DFT results

ligand exchange reaction [In(H₂O)₆]³⁺ + HS⁻ → [In(HS)(H₂O)₅]²⁺ + H₂O in water, ligand, in any protonation state: sulfide
functional: PBE0-D3(BJ)/SMD//B3LYP-D4 with 12 explicit outer waters
remark: the same calculation in ωB97M-V/SMD missed its lab check; the method's mean absolute error on like measurements is 2.2 log units
log10 of the binding constant at 25 °C: 9.5

W on Ga's site with added F near the interface of amorphous SiO2 on amorphous InGaZnO4 (model 2), 6.8 Å into the amorphous InGaZnO4 from interface 1
functional: HISS
remark: one site in one model; shallow levels aren't counted; includes a wider rearrangement of the stack
stable charge across the gap of amorphous InGaZnO4: 2 e

HMe-amd adsorbed on Cu(111), HMe-amd: N,N'-dimethylacetamidine
functional: r²SCAN+rVV10//rev-vdW-DF2
remark: the same calculation in rev-vdW-DF2 missed its lab check on binding energies
harmonic free energy of adsorption at 10 Pa (200 °C): 0.08 eV
harmonic free energy of adsorption at 10 Pa (300 °C): 0.35 eV
harmonic free energy of adsorption at 10 Pa (400 °C): 0.61 eV

amorphous Si3N4 with 4.3 NH2 and 4.3 NH per nm², reaction [C5H7O2]* + Ru(EtCp)(dmpd) → dmpd* + [C5H7O2]Ru(EtCp) (Ru(EtCp)(dmpd) = (2,4-dimethylpentadienyl)(ethylcyclopentadienyl)ruthenium) at a full inhibitor layer of acetylacetone (enol) (bound by Hacac + NH2* → C5H7O2* + NH3; 3.4 per nm²), 1.16 nm² cell
functional: HSE06-D3(BJ)//r²SCAN+rVV10
remark: not checked against measurements; a structure isn't fully relaxed; from a constrained structure, not a true saddle; its edge-sharing tetrahedra may be unusually reactive; one patch of a glass that a learned potential made; the slab has a lower form
transition-state energy (relative to the separated reactants): 7.80 eV
activation barrier (from the adsorbed state): 8.55 eV

bare Au(111), ordered monolayer of the phosphonic acid C12H27O3P (R-PO(OH)2 → RPO3H* + ½ H2, R = dodecyl)
functional: BEEF-vdW on rev-vdW-DF2 geometries
remark: this kind of calculation missed its lab check; without the herringbone reconstruction
packing density with the lowest energy per molecule (out of 3.43, 3.92 and 4.58): 3.43 molecules/nm²

gaseous HfCl, name: hafnium monochloride
functional: B2GP-PLYP-D3(BJ)//ωB97X-D3(BJ)
remark: not checked against measurements; spin-contaminated; not a one-electron transition, so may not be a spectrum's first strong band
vertical electron affinity: 0.36 eV

Cl_O defect in a-Ga-Zn-O (Ga/Zn = 1/5), on a threefold-coordinated O site with Ga (1.80, 1.82 Å) and Zn (1.96 Å) neighbors in the pristine host
functional: HISS
remark: a learned potential made the glass; not checked against measurements; one site in one model; the ion has left its site, so it's more like an interstitial near a neutral vacancy; includes a lasting rearrangement of the glass
transition level below conduction band (+1/-1): 0.46 eV

Pca21-phase Hf₀.₅Zr₀.₅O₂ doped with 3.12% Gd and 3.12% Sc (cation-site basis) and containing 1.56% compensating O vacancies (O-site basis), cell and ions relaxed to zero stress, single Hf₁₅Zr₁₅GdScO₆₃ SQS cell
functional: PBEsol
remark: not checked against measurements
mean optical permittivity: 5.28

reaction cyclo[C(CH3)CH2CH2CHCH]* → MeCpH* + H* on Ir(111), MeCpH: 1-methylcyclopentadiene
functional: harmonic transition-state theory on RPBE//rev-vdW-DF2
log10 of the forward rate constant in s⁻¹ (200 °C): 9.0
log10 of the forward rate constant in s⁻¹ (300 °C): 9.7
log10 of the forward rate constant in s⁻¹ (400 °C): 10.2
log10 of the backward rate constant in s⁻¹ (300 °C, per site at unit coverages): 5.8

amorphous In-Zn mixed oxide with a molar In-to-Zn ratio of 1:3, Zn atom (neighbours O at 1.94, 1.99, 2.01 and 2.09 Å; H at 2.18 Å; nearest metal Zn at 2.69 Å; 2.18 Å from the defect) at interstitial H (charge 0; as H on metal; nearest metals Zn at 1.9 Å, Zn at 2.2 Å, Zn at 2.7 Å, Zn at 2.7 Å and Zn at 2.9 Å)
functional: r2SCAN
remark: a learned potential made the glass; this form is never the stable one in HSE06
net s spin on the atom (in its PAW sphere): -0.006 electrons
net p spin on the atom (in its PAW sphere): -0.005 electrons
net d spin on the atom (in its PAW sphere): 0.013 electrons

AlH₃F(ads) → AlH₂F(ads) + H(ads) on Al-terminated Al₃Ta(110)
functional: rev-vdW-DF2
remark: this method puts whole depositions too far uphill
reaction energy (each species adsorbed separately): 0.07 eV

amorphous InGaZnO₄ with a low mass density of 4.75 g cm⁻³, Zn atom (bonded to 4 O; 2.88 Å from the defect) at interstitial H (charge -1; as H on metal; nearest metals In at 1.9 Å, In at 2.1 Å, In at 2.8 Å, In at 2.8 Å and Zn at 2.9 Å)
functional: r2SCAN
remark: not checked against measurements; a learned potential made the glass; the structure isn't a minimum in HSE06; usually not the lowest form at this charge; without the cell's charged background, about 0.2 eV higher per unit of positive charge; with the core hole its sign may differ
initial-state Zn 1s binding-energy shift (relative to its element's mean in the defect-free film): -0.09 eV
initial-state Zn 1s binding-energy shift (relative to the same atom without the defect): -0.25 eV

Mg in place of Ti paired with a vacancy of O at the head-to-tail 90° domain wall on (101) in tetragonal PbTiO3, charge 0, defect at (0.5, 0.5, 0.5) and (0.5, 0.5, 0) of the non-polar parent's cell, one defect per 89 Å² of wall
functional: r²SCAN+rVV10
shortest bond of Mg (at its best place at the wall): 1.94 Å
Bader charge of Mg (at its best place at the wall): 1.75 e
shortest bond of Mg (in its preferred domain): 1.94 Å
Bader charge of Mg (in its preferred domain): 1.75 e

a 4-layer stack of WS2 in AbA BcB AbA BcB stacking, sites lettered from the bottom, anions in capitals, in an applied vertical field D/ε0, positive upward, atoms held fixed, steps are vacuum above minus below, without the applied field's own drop
functional: HSE06 on r²SCAN+rVV10 geometries
remark: not checked against measurements
electrostatic potential step at -2 V/nm: -4082.5 mV
electrostatic potential step at 0 V/nm: -47.3 mV
electrostatic potential step at 2 V/nm: 3987.8 mV

gas-phase dissociative electron attachment e⁻ + Sn(NEtMe)3 → Sn(NEtMe)2⁻ + NEtMe
functional: ωB97M-V//ωB97X-D3(BJ)
remark: not checked against measurements
thermochemical threshold energy at 0 K: 0.29 eV

SiCl2N(CH3)2 adsorbed on Si-terminated ZrSi2(021) (axes c < a < b)
functional: r²SCAN+rVV10//rev-vdW-DF2
remark: the same calculation in rev-vdW-DF2 missed its lab check
formation energy (against CH4(g), NH3(g), SiH4(g), HCl(g) and H2(g)): -1.44 eV